DFT results

- Ba2Zr6BCl17 (space group I4/m): r2SCAN+rVV10 Ba RMS displacement per axis at 298 K 0.152 Å, Zr RMS displacement per axis at 298 K 0.095 Å, B RMS displacement per axis at 298 K 0.092 Å, Cl RMS displacement per axis at 298 K 0.134 Å
- AlGeP (space group P3m1): DFT (r2SCAN) Al RMS displacement per axis at 298 K 0.085 Å, Ge RMS displacement per axis at 298 K 0.082 Å, P RMS displacement per axis at 298 K 0.080 Å
- Li3CrO4 (space group P212121): r2SCAN+U Li RMS displacement per axis at 298 K 0.116 Å, Cr RMS displacement per axis at 298 K 0.079 Å, O RMS displacement per axis at 298 K 0.100 Å
- Fe₇Pt (space group Im3̄m): DFT (r2SCAN) Fe RMS displacement per axis at 298 K 0.066 Å, Pt RMS displacement per axis at 298 K 0.056 Å
- MnO₅Te₂ (space group Pbcn): r2SCAN+U Mn RMS displacement per axis at 298 K 0.094 Å, Te RMS displacement per axis at 298 K 0.091 Å, O RMS displacement per axis at 298 K 0.121 Å
- H₃O₂ (space group C2/c): r2SCAN+rVV10 H RMS displacement per axis at 298 K 0.222 Å, O RMS displacement per axis at 298 K 0.199 Å
- BaF₈Mg₂Sr (space group I4̄): DFT (r2SCAN) Ba RMS displacement per axis at 298 K 0.107 Å, Sr RMS displacement per axis at 298 K 0.109 Å, Mg RMS displacement per axis at 298 K 0.125 Å, F RMS displacement per axis at 298 K 0.154 Å
- CuK₂NbS₄ (space group Fddd): r2SCAN+rVV10 K RMS displacement per axis at 298 K 0.167 Å, Cu RMS displacement per axis at 298 K 0.145 Å, Nb RMS displacement per axis at 298 K 0.109 Å, S RMS displacement per axis at 298 K 0.143 Å
- InSbTe₂ (space group R3m): r2SCAN+rVV10 In RMS displacement per axis at 298 K 0.166 Å, Sb RMS displacement per axis at 298 K 0.132 Å, Te RMS displacement per axis at 298 K 0.128 Å
- HfLa₂O₆Sr (space group R3): DFT (r2SCAN) Sr RMS displacement per axis at 298 K 0.082 Å, La RMS displacement per axis at 298 K 0.080 Å, Hf RMS displacement per axis at 298 K 0.067 Å, O RMS displacement per axis at 298 K 0.094 Å
- IrNa₃O₄ (space group Cmmm): DFT (r2SCAN) Na RMS displacement per axis at 298 K 0.108 Å, Ir RMS displacement per axis at 298 K 0.059 Å, O RMS displacement per axis at 298 K 0.077 Å
- BaMn₂O₅Y (space group P4/nmm): r2SCAN+U Ba RMS displacement per axis at 298 K 0.088 Å, Y RMS displacement per axis at 298 K 0.069 Å, Mn RMS displacement per axis at 298 K 0.063 Å, O RMS displacement per axis at 298 K 0.091 Å